With HSE06-D3(BJ)//r2SCAN+rVV10, we obtain for the reaction O-H* + Ru(EtCp)2 → O-Ru(EtCp)* + EtCpH (Ru(EtCp)2 = bis(ethylcyclopentadienyl)ruthenium) on a-HfO$_2$ (6.7 OH/nm²) (slab cell with a surface area of 1.19 nm²) (remark: r2SCAN+rVV10 missed its lab check on barriers; crowded by its periodic images; one patch of a glass that a learned potential made) an activation barrier relative to the adsorbed state of 2.37 eV. Calculations on the gas-phase dissociative electron attachment e⁻ + SiMe3(NH2) → SiMe2(NH2) + CH3⁻ with r2SCAN-D4//ωB97X-D3(BJ) (remark: not checked against measurements) yield a thermochemical reaction threshold ΔE(0 K) of 3.69 eV.